Calculated properties

[HSE06 ΔSCF] monoclinic HfO2(001) film on an amorphous SiO2 substrate, Si atom (bonded to 3 O at 1.61 to 1.67 Å and 1 Si at 2.47 Å; 1.3 Å from the defect's centre; 5.0 Å into the amorphous SiO2 from the interface) at an O vacancy (charge 0; 4.9 Å into the amorphous SiO2 from the interface) in a stack (remark: atoms' shifts narrowly missed their lab check; one small model of the interface; the frozen core made Si's shifts 12% too large in test molecules): core-level Si 2p binding-energy shift (relative to the mean line inside the amorphous SiO2 without the defect) = -0.79 eV
[r2SCAN+rVV10] rhombohedral Bi2Te3 in R-3m, zirconium atom occupying a bismuth lattice site (ZrBi): Bader charge of the Zr atom (defect charge +1) = 1.83 e
[TASK] V_O + N near the interface of o-Hf0.5Zr0.5O2(100) on amorphous Al2O3, 0.7 Å from interface 1 on the amorphous Al2O3 side (remark: one site in one model; the glass itself may hold the carrier; the passivant doesn't stay bonded at the defect; the same calculation in HSE06 missed its lab check): transition level above valence band of orthorhombic Hf0.5Zr0.5O2 (+5/+4) = 0.90 eV, transition level above valence band of orthorhombic Hf0.5Zr0.5O2 (+5/+3) = 0.66 eV
[HSE06 on r2SCAN geometries] non-crystalline In-Zn oxide of metal composition In:Zn = 1:5, Zn atom (bonded to 4 O; 3.09 Å from the defect) at an O vacancy holding two H (charge 0; as two H on metals; the missing O was bonded to 4 Zn; nearest metals Zn at 1.7 Å, Zn at 2.0 Å, Zn at 2.1 Å, Zn at 2.6 Å and In at 3.1 Å) (remark: such values missed their lab check; a learned potential made the glass): quadrupole coupling C_Q of ⁶⁷Zn = 18.4 MHz
[r2SCAN with HSE06 band edges] CaF2 in Fm-3m, Bi on Ca's site (remark: a further charge may be stable): lowest stable charge = -3 e
[r2SCAN meta-GGA] amorphous 2:3:1 indium-gallium-zinc oxide, Ga atom (bonded to 4 O at 1.81 to 1.92 Å), pristine, quenched model 7 (remark: such values missed their lab check; a learned potential made the glass): quadrupole coupling C_Q of ⁷¹Ga = 15.6 MHz, field-gradient asymmetry η = 0.52
[r2SCAN meta-GGA] BN in F-43m, hydrogen-hydrogen pair (H(i)–H(i)), charge 0, C3v symmetry, local vibrational mode: the highest of 3, mainly a stretch of N-H: share of the mode's kinetic energy (on the defect's H nearest to N) = 0.95, share of the mode's kinetic energy (on an N 0.99 Å from the defect's H) = 0.05, angle of the motion from a ⟨111⟩ direction (for the defect's H nearest to N) = 1 degrees
[r2SCAN+rVV10] short-circuited metal-insulator-metal stack (metal: W(110), insulator: wurtzite AlN(0001)), 8 cation planes thick, bcc W strained to fit the film, abrupt single-domain model, polarized from bottom to top, with one N vacancy in the outermost layer at the bottom interface, one per 42 Å², neutral cell, planes counted from the interface that the polarization points away from (remark: not checked against measurements): defect-induced band shift relative to the Fermi level in cation plane 1 = -0.16 eV, defect-induced band shift relative to the Fermi level in cation plane 2 = -0.10 eV, defect-induced band shift relative to the Fermi level in cation plane 3 = -0.07 eV, defect-induced band shift relative to the Fermi level in cation plane 4 = -0.06 eV, defect-induced band shift relative to the Fermi level in cation plane 5 = -0.04 eV, defect-induced band shift relative to the Fermi level in cation plane 6 = -0.02 eV
[spin-polarized r2SCAN+rVV10 on geometries relaxed without spin] polar Pca2_1 Hf0.5Zr0.5O2(001) slab between the Ti faces of two TiN(111) electrodes shorted together, 8 cation planes thick, ordered alloy, rock-salt TiN strained to fit the film, abrupt single-domain model, polarization counted from cubic fluorite, with Y in place of all the outermost cations and 1/2 O removed for each outermost cation at its top interface (remark: not checked against measurements): energy difference between the polarities (polarized up minus down) = -0.61 J/m²
[RPBE + harmonic transition-state theory on rescaled rev-vdW-DF2 geometries and vibrations] outward H diffusion at Rh(100), H coverage 15.5 nm⁻² (9 atoms/cell), the most weakly held atom returning from its lowest-energy site at depth ≤2.15 Å to its lowest-energy surface site, the rest remaining adsorbed, no tunneling (remark: not checked against measurements): log10 of the rate constant in s⁻¹ (200 °C) = 9.9, log10 of the rate constant in s⁻¹ (300 °C) = 10.4, log10 of the rate constant in s⁻¹ (400 °C) = 10.7
[LAK on r2SCAN geometries] non-crystalline Ga-Zn oxide of metal composition Ga:Zn = 5:1, Ga atom (bonded to 4 O and 1 H; to 5 O without the defect; 1.78 Å from the defect) at an O vacancy holding one H (charge +1; as H on metal; the missing O was bonded to 3 Ga; nearest metals Ga at 1.8 Å, Ga at 1.8 Å, Ga at 2.0 Å, Zn at 2.9 Å and Ga at 3.0 Å) (remark: such values missed their lab check; a learned potential made the glass): quadrupole coupling C_Q of ⁷¹Ga = 24.3 MHz
[transition-state theory on HSE06-D3(BJ)//r2SCAN+rVV10 with a CCSD(T) cluster correction] α-cristobalite SiO2(101) surface with a single-silanol density of 4.9 nm⁻², reaction O-MoCl4* + H2O2 → O-MoCl3(OOH)* + HCl (co-reactant's ligand exchange; following O-H* + MoCl5 → O-MoCl4* + HCl; the grafted Mo is bonded to one O of the surface), surface cell area 1.63 nm² (remark: r2SCAN+rVV10 missed its lab check on barriers; a lower path may exist; the products lie above the transition state; the saddle may be that of another motion): log10 of the rate of crossing the barrier in s⁻¹ (from the gas at 1 Torr, per free site, 200 °C) = 2.2, log10 of the rate of crossing the barrier in s⁻¹ (from the gas at 1 Torr, per free site, 300 °C) = 2.1, log10 of the rate of crossing the barrier in s⁻¹ (from the gas at 1 Torr, per free site, 400 °C) = 2.0, log10 of the rate constant of crossing the barrier in s⁻¹ (from the adsorbed state, 100 °C) = 2.0, log10 of the rate constant of crossing the barrier in s⁻¹ (from the adsorbed state, 200 °C) = 4.5, log10 of the rate constant of crossing the barrier in s⁻¹ (from the adsorbed state, 300 °C) = 6.2
[optB88-vdW//rev-vdW-DF2] elementary step SiH2Cl2* → SiHCl2* + H* on the Cl-precovered (8.8 per nm²) Si-terminated RhSi(011) surface of MnP type, axes b < a < c, 1.58 nm² surface supercell (remark: the same calculation in rev-vdW-DF2 missed its lab check on clean surfaces' barriers; it binds differently on the clean surface): energy of the transition state less that on the clean surface, both relative to the gas = 1.00 eV
[HSE06 hybrid DFT] a Si vacancy near the interface of SiO2 on relaxed Si0.75Ge0.25(001), 7.9 Å into the Si0.75Ge0.25 from interface 1, at a site bonded to 1 Ge + 3 Si (remark: one site in one model; the defect moves or rebonds away from this site): net spin moment (charge state -1) = 1 μB, shortest distance across the vacancy, Si-Si (charge state -1) = 2.44 Å, largest Hirshfeld spin of one atom, on Ge (charge state -1) = 0.41 μB
[r2SCAN + T-matrix] 4H-SiC, magnesium atom occupying a carbon lattice site (MgC), 4H, C(k) site, q = +2, 2 unpaired electrons, off-center Mg (remark: not checked against measurements; the defect's scattering is probably a little low; a charged defect's resonance can depend on the cell's size; leaves out scattering by the defect's spin or reorientation): lowest resonant phonon-scattering frequency (sharp or broad, from the scattering phase shifts) = 3.5 THz
[r2SCAN+rVV10 on rev-vdW-DF2 geometries] clean Ni(111) single-crystal surface, ordered monolayer of the phosphonic acid C10H6F17O3P (R-PO(OH)2 → RPO3H* + ½ H2, R = 1H,1H,2H,2H-perfluorodecyl) (remark: this kind of calculation missed its lab check): packing density with the lowest energy per molecule (out of 2.4, 2.75 and 3.21) = 3.21 molecules/nm²
[ωB97M-V/SMD//B3LYP-D4] NH2O⁻-induced rupture of the Si–H bond of SiF3-H in aqueous media, 3 additional explicit H₂O, etchant at 1 mol L⁻¹, associative reaction path (remark: this method missed its lab check; no saddle was found, so a constrained structure stands in for it): electronic energy of the first transition state relative to the separated reactants (Si-O forms) = -2.9 kJ/mol
[r2SCAN ΔSCF on r2SCAN+rVV10 geometries] uncovered (0001) face of cobalt, C atom (bonded to H, C and N; one of 2 alike) of intact adsorbed 1,3-dimethylimidazol-2-ylidene, at a coverage of 1.19/nm² (remark: not checked against measurements): initial-state part of the C 1s shift (relative to C bonded to H, C and N in gaseous IMe, after adding the adsorbate-free surface's work function) = 2.06 eV
[r2SCAN meta-GGA] non-crystalline In-Ga oxide of metal composition In:Ga = 1:5, O atom (bonded to 2 In and 2 Ga; 3.53 Å from the defect) at an O vacancy (charge +2; the missing O was bonded to 1 In and 2 Ga; nearest metals Ga at 1.9 Å, In at 2.2 Å, Ga at 2.3 Å, Ga at 3.2 Å and Ga at 3.3 Å) (remark: such values missed their lab check; a learned potential made the glass): quadrupole coupling C_Q of ¹⁷O = 3.25 MHz, field-gradient asymmetry η = 0.53
[r2SCAN meta-GGA] Cd-substituted 4H-SiC (P63mc, 2.78% of C atoms replaced, dopant density 1.3×10²¹ cm⁻³), periodic neutral impurity centers of 3m symmetry, hexagonal site with a first shell of 4 Si, pristine r2SCAN lattice vectors, non-SOC calculation (remark: not checked against measurements; another form is close in energy, and other methods may prefer it): computed mean energy of the lowest impurity band in the gap (above the valence band edge) = 1.65 eV, computed bottom of the lowest impurity band in the gap (above the valence band edge) = 1.52 eV, computed top of the lowest impurity band in the gap (above the valence band edge) = 1.72 eV, filling of the lowest impurity band in the gap = 100 %, share on Cd of the lowest impurity band in the gap = 29 %, share on Cd's neighbors of the lowest impurity band in the gap = 29 %
[HSE06+D3(BJ)//r2SCAN+rVV10] a 4-atom Pd cluster on monolayer MoTe2, lowest form found, unreacted with the surface (remark: the same calculation in r2SCAN+rVV10 missed its lab check; rests on an intact structure that is metastable against reacting with the surface): binding energy per atom against isolated adatoms (positive if bound) = 0.10 eV, binding energy per atom against free atoms (positive if bound) = 2.74 eV, energy to split into adsorbed clusters of 2 and 2 atoms = 0.95 eV
[r2SCAN on HSE06 geometries] HfZrO4 in Pc, nitrogen-aluminum pair (NO–AlHf), polar orthorhombic phase, Hf and Zr in alternate (001) planes, charge +3, spin 1/2, on the O site with 2 Hf and 1 Zr at a mean 2.11 Å, about C1 symmetry, nucleus: Zr with 7 O at 2.05 to 2.32 Å, 3.11 Å from the atom with the most spin (remark: the isotropic part lacks core polarization; in a test radical the isotropic part was over 25% off the all-electron value): axial ⁹¹Zr hyperfine coupling b (A∥ = a + 2b) = -3.30 MHz
[ωB97M-V/SMD//B3LYP-D4] second intermediate in the aqueous cleavage of the Si-N bond of Si(CH3)(NH2)2-NHSiH3 (a cluster model of SiCN) by F⁻ with NH4⁺, 3 further explicit waters, etchant at 1 mol/L, its parts already together, associative path; at this point: adduct: Si-N Wiberg bond order (bond to the leaving group) = 0.75, intrinsic atomic orbital charge on the central Si = 1.68 e, intrinsic atomic orbital charge on the leaving N = -1.17 e, Si-F Wiberg bond order (new bond) = 0.32
[ωB97M-V/C-PCM//B3LYP-D4] Si–O bond cleavage in Si(CH2CH2CF3)(CH3)2-OSiH3 (silylated oxide or low-k film cluster model) by OH⁻ in aqueous solution, 3 additional explicit H₂O, etchant at 1 mol L⁻¹, associative reaction path (remark: this method missed its lab check): Gibbs energy barrier at 25 °C (largest rise from the reactants or any minimum reached first) = 68.3 kJ/mol, log10 of the Eyring rate per bond in s⁻¹ (25 °C, 1 mol/L of etchant) = 0.8